{"compound": "Ir2 Rh1", "space_group": "No. 139", "system": "using the RhCu₂ cell parameters", "method": "HSE06", "DOS within ~0.2 eV of EF [states/eV per atom]": 0.664, "average vF [10⁵ m/s]": 8.509}